Simulation summary

A (110)-oriented surface of α-InCuSe2 (outermost layer Se, subsurface CuIn) was studied in r2SCAN, where its mean of the two principal surface stresses (tension positive) equals 0.3 N/m.
A (110)-oriented surface of Bi2O2Se in #15 (outermost layer Se, subsurface Bi) was studied in r2SCAN+rVV10, where its mean of the two principal surface stresses (tension positive) equals -0.8 N/m.
Within r2SCAN, a (010)-oriented surface of intermetallic Ca2YAu3 in #65 (outermost layer Ca, subsurface Au) is found to have a mean of the two principal surface stresses (tension positive) of 0.3 N/m.
The (10-14) surface of NaTmS2 in R-3m (ending in S over NaTm) was studied in r2SCAN (remark: 4f levels left out), where its mean of the two principal surface stresses (tension positive) equals 0.8 N/m.